* NbMoPd (P4/nmm, #129), (001) in-plane biaxial strain of -1%: GGA-PBEsol (remark: without LO-TO splitting) highest zone-center phonon 270 cm⁻¹
* Ca3Ga2P4 (C2/c, #15): r2SCAN+SOC volume 22.3 Å³ per atom
* Y3FeZn2 (P4/mmm, #123): PBEsol+DMFT calculated band gap 0.00 eV
* TaNbCuAl3 (R3m), +2% uniaxial strain along [1-100]: vdW-DF3-opt2 energy relative to the unstrained cell 4.685 meV/atom, uniaxial stress, positive in tension 5.342 GPa
* A15 Ti3Pt, (111) in-plane biaxial strain of +2%: r²SCAN (remark: without LO-TO splitting) highest zone-center phonon 305 cm⁻¹
* Ta2MoSi (P42/mmc): BEEF-vdW (remark: doubtful: it includes the strain energy of another functional's geometry) formation energy -0.31 eV per atom
* RhPtZnSn (Pmmm, #47): GGA-PBEsol volume 15.3 Å³ per atom
* ordered Ta4AlSi0.5Ge0.5 (P422, #89): PET-OMat-S (machine-learned potential) formation energy -0.31 eV per atom
* CuH4WNS4 (I-4): HSE06+D3(BJ) electron effective mass 2.54 electron masses
* La3CaMg2 (P4/mmm, #123): r²SCAN formation energy -0.07 eV per atom
* Y3RhAl3Ge2 (P-62m, #189): GGA-PBEsol (remark: without LO-TO splitting) highest zone-center phonon 344 cm⁻¹
* HfW2C3 (P-3m1, #164): GGA-PBEsol density of states within about 0.2 eV of the Fermi level 0.441 states/eV per atom, shear modulus (Hill average) 189.6 GPa, Young's modulus (Hill average) 479.9 GPa, elastic constant C11 593.1 GPa, elastic constant C12 174.6 GPa, elastic constant C13 251.0 GPa
* ordered Sn0.2Si0.8C (I-4, #82): PET-OMAD-S+D3(BJ) (machine-learned potential) shear modulus (Hill average) 146.5 GPa, Young's modulus (Hill average) 354.6 GPa, elastic constant C11 367.5 GPa, elastic constant C12 104.5 GPa, elastic constant C13 137.9 GPa, elastic constant C33 339.9 GPa
* CuInSSe (I212121), -0.75% uniaxial strain along [001]: GGA-PBEsol (remark: without LO-TO splitting) highest zone-center phonon 299 cm⁻¹
* ordered CdSe0.25S0.75 (P-43m, #215): vdW-DF2 energy of mixing from CdS and CdSe in the F-43m structure 5.156 meV/atom
* AsPO2F6 (P-1, #2): SG4 electron effective mass 1.20 electron masses